First-principles data

r2SCAN predicts that Sc2NiCu6 [C2/m, no. 12] has a quadrupole coupling size (Ni) of 24.2 MHz and a highest NQR line (Ni) of 12.1 MHz. r2SCAN predicts that Mg14ZnBi [P-6m2, no. 187] has a formation energy of -0.01 eV/atom. r2SCAN gives Sc8CoCu2 [C2/m, no. 12] a bulk modulus of 71 GPa. r²SCAN+U gives CoPtSnO6 [P42nm] a log moment slope with log volume of 0.29 and a hydrostatic bulk modulus of 217 GPa. r2SCAN predicts that Y2Ni3Zn [P63/mmc] has an absorption of a small sphere in water (400 to 700 nm) of 16 μm²/μm³ and an absorption of a small sphere in water (700 to 1350 nm) of 4.5 μm²/μm³. r²SCAN+U predicts that Li3Cu3MnO8 [R-3m, no. 166] has a field gradient Vzz (Li) of -0.042 ×10²¹ V/m², a field gradient's asymmetry (Li) of 0.48, a quadrupole coupling size (Li) of 0.040 MHz, a highest NQR line (Li) of 0.021 MHz, a field gradient Vzz (Cu) of -2.04 ×10²¹ V/m² and a field gradient's asymmetry (Cu) of 0.37. r2SCAN predicts that Ti2Mn2Ir2AlSi [P-4m2, no. 115] has a formation energy of -0.73 eV/atom. r²SCAN+rVV10 gives olivine-type Ca2SiSe4 a nearest neighbours (Si–Se) of 2.26 Å and a nearest neighbours (Ca–Se) of 2.89 Å.